Mg5ZnO6 (space group C2/m), window: 150 250
functional: r2SCAN
frequency of the strongest IR mode between 150 and 250 cm⁻¹: 192 cm-1
IR intensity of the strongest mode between 150 and 250 cm⁻¹: 97 km/mol per formula unit
volume-normalised total infrared band strength in the range 150–250 cm⁻¹: 2.37 km/mol per Å³
strongest IR line intensity at 150–250 cm⁻¹ normalized to the sum over the entire spectrum: 1 %
frequency of the highest optical mode at q = 0 neglecting LO–TO splitting: 575 cm-1